Calculated properties

crystal  space group  functional  result
hexagonal PdLa2P2  P6_3/mmc  DFT (r2SCAN)  La-site Vzz -1.48 ×10²¹ V/m²; La quadrupolar asymmetry parameter ηQ 0.00; magnitude of e²qQ/h at the La site 7.35 MHz; highest ν_NQR(La) 1.58 MHz
rhombohedral YKTeSe  R3m  r²SCAN+rVV10  K-site Vzz -1.10 ×10²¹ V/m²; K quadrupolar asymmetry parameter ηQ 0.00; magnitude of e²qQ/h at the K site 1.61 MHz; highest ν_NQR(K) 0.805 MHz; Y-site Vzz 0.81 ×10²¹ V/m²; Y quadrupolar asymmetry parameter ηQ 0.00
orthorhombic GaRh5Ta4  Pmmm  DFT (r2SCAN)  Ga-site Vzz 6.10 ×10²¹ V/m²; Ga quadrupolar asymmetry parameter ηQ 0.50; magnitude of e²qQ/h at the Ga site 25.2 MHz; highest ν_NQR(Ga) 13.1 MHz
LiMn2(PO4)2·2H2O  P1  r²SCAN+U  Li-site Vzz -0.138 ×10²¹ V/m²; Li quadrupolar asymmetry parameter ηQ 0.56; magnitude of e²qQ/h at the Li site 0.133 MHz; highest ν_NQR(Li) 0.070 MHz